Calculated properties

## Y3MgAl (space group P42nm)
DFT (r2SCAN) results
net magnetic moment: 0.18 μB/atom

## Bi3HgLi4 (space group #123)
r²SCAN+rVV10 results
net magnetic moment: 0.00 μB/atom

## In5Pu (space group #65)
DFT (r2SCAN) results
net magnetic moment: 0.00 μB/atom

## Mn2Ti Laves phase
DFT (r2SCAN) results
net magnetic moment: 0.00 μB/atom

## Hg2MgTe3 (space group #44)
r²SCAN+rVV10 results
net magnetic moment: 0.00 μB/atom

## Mn6BaO12 (space group #12)
r²SCAN+U results
net magnetic moment: 0.00 μB/atom

## CsNbP2O8 (space group #12)
DFT (r2SCAN) results
net magnetic moment: 0.00 μB/atom

## Sn3GaCa4 (space group #25)
r²SCAN+rVV10 results
net magnetic moment: 0.00 μB/atom